Within DFT-LDA, monoclinic Ni₂Cu₃Al₃ (C2/m, monoclinic) ((010) plane strained biaxially by +3%, remaining dimensions unchanged) is found to have an average DOS within approximately ±0.2 eV of the Fermi level of 0.348 states/eV per atom, a strain energy of 17.93 meV/atom and a mean biaxial stress (tension positive) of 7.155 GPa.
Within LAK, orthorhombic TiTaO₄ (Pmn2₁, orthorhombic) is found to have an average DOS within approximately ±0.4 eV of the Fermi level of 0.360 states/eV per atom, a spin polarization near the Fermi level of 50.60 % and a highest spin moment of any atom of 0.480 μB.
Within GFN1-xTB (tight binding), monoclinic NbPtSe₄ (P2/m, monoclinic) (at 6 GPa) (remark: doubtful: it relaxed to a cell whose proportions differ from the given one's by over 8%) is found to have an average DOS within approximately ±0.2 eV of the Fermi level of 1.044 states/eV per atom.
open-framework Si (Si24) was studied in GGA-PBE, where its calculated band gap equals 0.49 eV. In the lab, it shows a band gap of 1.3 eV (open-framework Si24, quasidirect).
Within DFT-LDA, trigonal NbMoN₂ (P3̄m1, trigonal) is found to have an atomic volume of 10.1 Å³ per atom.
Within GGA-PBE, Hf4Zr3C3N4 (I4mm) (-1% uniaxial strain along [100]) is found to have an average DOS within approximately ±0.4 eV of the Fermi level of 0.237 states/eV per atom, a strain energy of 1.661 meV/atom and a uniaxial tensile stress (negative in compression) of -4.240 GPa.
hexagonal IrRhAl₆ (P6̄m2, hexagonal) was studied in r²SCAN, where its ΔH_f equals -0.56 eV per atom.
SnGeAs2 (P3m1) was studied in r2SCAN+D3(BJ), where its calculated band gap equals 0.16 eV.
Within GGA-PBE, Na3ClI2 (P-3m1) (+3% biaxial strain in the (0001) plane, other dimensions held) (remark: without LO-TO splitting) is found to have a highest phonon wavenumber at q = 0 (without LO–TO splitting) of 174 cm^-1.
orthorhombic ZnSnCSe (I2₁2₁2₁, orthorhombic) (under uniaxial strain of +1.5% in the [010] direction) was studied in PBE+D3, where its atomic volume equals 19.8 Å³ per atom.
Within rev-vdW-DF2, In2AlGaO6 (R-3) (at 15 GPa) is found to have an atomic volume of 9.9 Å³ per atom.
trigonal Sc₃AlIn₂N₆ (P31m, trigonal) (lattice fixed to that of Ga₃AlIn₂N₆) was studied in PBE0, where its calculated band gap equals 4.26 eV.